Task: estimate the DFT (LDA) result for a germanium atom occupying a nitrogen lattice site (Ge<sub>N</sub>) in a sheet of BN (1 in 16) (remark: doubtful).
Answer: electron affinity 4.89 eV